{"compound": "one Sb atom on suspended single-layer 1H-MoS2 with one O substituting for S on the upper side", "method": "RPBE on r2SCAN+rVV10 geometries", "remark": "not checked against measurements; assumes that the spin changes freely", "barrier to pass through the sheet from where it lands (from above) [eV]": 6.55, "barrier to pass through the sheet from where it lands (from below) [eV]": 6.48}
{"compound": "β-Si3N4(0001) with NH2 and NH coverages of 6.0 and 6.0 nm⁻²", "system": "band of the symmetric C-H stretch of CH3 bonded to Si (3 modes per cell) at the reacting site after the step N-H* + SiMe3Cl → N-SiMe3* + HCl, 1.5 nm² per periodic cell", "method": "DFT-PBEsol", "remark": "not checked against measurements; the product may have lower forms", "infrared intensity (per cell, field normal to the surface) [km/mol]": 3.8}
{"compound": "am-Ga2O3", "system": "O atom (bonded to 3 Ga; 3.52 Å from the defect) at interstitial H (charge +1; as a hydroxyl; nearest metals Ga at 2.4 Å, Ga at 2.5 Å, Ga at 2.7 Å, Ga at 3.1 Å and Ga at 3.3 Å)", "method": "DFT-r2SCAN", "remark": "not checked against measurements; a learned potential made the glass; includes a lasting rearrangement of the glass; without the cell's charged background, about 0.2 eV higher per unit of positive charge; with the core hole its sign may differ", "initial-state O 1s binding-energy shift (relative to its element's mean in the defect-free film) [eV]": -0.63, "initial-state O 1s binding-energy shift (relative to the same atom without the defect) [eV]": -0.04}
{"compound": "elementary step BH2* + * → BH* + H* on Ni(111)", "method": "rev-vdW-DF2", "remark": "this method missed its lab check", "activation barrier from the adsorbed reactant [eV]": 0.13}
{"compound": "gas-phase reaction ZrCl3(NEtMe) → ZrCl3 + NEtMe", "method": "a collision-limit estimate on ωB97M-V//PBE0-D3(BJ)", "remark": "not checked against measurements", "log10 of an upper bound on the high-pressure rate constant in s⁻¹ (200 °C)": -21.9, "log10 of an upper bound on the high-pressure rate constant in s⁻¹ (300 °C)": -14.7, "log10 of an upper bound on the high-pressure rate constant in s⁻¹ (400 °C)": -9.7}
{"compound": "amorphous InGaZnO4 (cooled at 270 K/ps)", "system": "In atom (bonded to 5 O; to 6 O without the defect; 2.39 Å from the defect) at an O vacancy (charge 0; the missing O was bonded to 2 In and 2 Zn; nearest metals Zn at 1.5 Å, Zn at 1.9 Å, In at 1.9 Å, In at 2.4 Å and Ga at 3.5 Å)", "method": "DFT-r2SCAN", "remark": "such values missed their lab check, which had only other elements; a learned potential made the glass", "quadrupole coupling C_Q of ¹¹⁵In [MHz]": 286, "field-gradient asymmetry η": 0.45}
{"compound": "the reaction CH3C(CH2)(CH3)N* → CH3C(CH2)CH3* + N* on Mo/Si-terminated tetragonal MoSi2(110)", "method": "rev-vdW-DF2", "remark": "not checked against measurements", "reaction energy (each species adsorbed separately) [eV]": -0.34}
{"compound": "reaction CH* → C* + H* on Al-terminated γ-TiAl(110)", "method": "RPBE//rev-vdW-DF2", "activation barrier from the adsorbed reactant [eV]": 1.26}